Simulation summary

* α-cristobalite SiO2(101) terminated by 4.9 non-geminal single silanol groups per nm², reaction O-GaMe2* + H2O + H2O → O-GaMe(OH)* + CH4 + H2O (co-reactant's ligand exchange; following O-H* + GaMe3 → O-GaMe2* + CH4; the grafted Ga is bonded to one O and one OH of the surface), slab model with a 1.63 nm² lateral cell: HSE06-D3(BJ)//r2SCAN+rVV10 (remark: r2SCAN+rVV10 missed its lab check on barriers) activation barrier (from the adsorbed state) 1.28 eV, transition-state energy (relative to the separated reactants) -0.28 eV, reverse barrier (from the adsorbed products) 1.84 eV
* H-terminated Si(110) except at the reaction site, reaction P(SiH3)3(g) → P(SiH3)2* + SiH3* (dissociative adsorption) at two bonded surface atoms (bare Si and bare Si), slab model with a 1.25 nm² lateral cell: HSE06-D3(BJ)//r2SCAN+rVV10 with a CCSD(T) cluster correction (remark: r2SCAN+rVV10 missed its lab check on barriers) activation barrier (from the adsorbed state) 0.23 eV, transition-state energy (relative to the separated reactants) -1.07 eV, reverse barrier 1.32 eV
* Si0.5Ge0.5(100)-2×1 with one Cl saturating the dangling bond of each dimer atom, etch step (*Ge)2SiCl2 + HCl(g) → (*Ge)SiCl3 + *GeH (HCl breaking the Si-Ge back bond; once the site has reacted with 1 Cl2), cleavage of the 2.37 Å bond of the Si initially coordinated by Cl at 2.03 and 2.09 Å and Ge at 2.37 and 2.43 Å, cell area 1.22 nm²: HSE06-D3(BJ)//r2SCAN+rVV10 with a ωB97M-V cluster correction (remark: r2SCAN+rVV10 missed its lab check on barriers; a lower path may exist; includes the strain of a crowded layer; one random arrangement of the alloy; other bonds change too) activation barrier (from the adsorbed state) 2.02 eV, transition-state energy (relative to the separated reactants) 1.85 eV, reverse barrier 1.74 eV, overall barrier (largest rise from any state to a later one) 2.02 eV
* H-covered 4H-SiC(000-1) with bilayer steps, reaction SiCl2(g) + H* → SiHCl2* (insertion in a surface bond) at a surface Si atom at a step's edge, 2.62 nm² cell: ωB97M-V//r2SCAN+rVV10 with a CCSD(T) cluster correction (remark: not checked against measurements) activation barrier (from the adsorbed state) 1.01 eV, transition-state energy (relative to the separated reactants) 0.40 eV, reverse barrier 2.00 eV
* amorphous Si3N4 with 4.3×10¹⁴ cm⁻² NH2 and 4.3×10¹⁴ cm⁻² NH, reaction N-H* + GeCl4 → N-GeCl3* + HCl, 1.16 nm² of surface per supercell: r2SCAN+rVV10 (remark: this method missed its lab check on barriers; includes a surface proton's move; its edge-sharing tetrahedra may be unusually reactive; one patch of a glass that a learned potential made; the slab has a lower form) activation barrier (from the adsorbed state) 0.74 eV
* clean (110) face of Al0.5Ga0.5As, reaction PH3(g) → PH2* + H* (dissociative adsorption; PH2 goes to the Ga atom and H to the As atom) at two bonded surface atoms (bare Ga and bare As), slab model with a 1.36 nm² lateral cell: RPBE//r2SCAN+rVV10 (remark: r2SCAN+rVV10 missed its lab check on barriers; one random arrangement of the alloy) activation barrier (from the adsorbed state) 1.36 eV, transition-state energy (relative to the separated reactants) 1.16 eV, reverse barrier 1.11 eV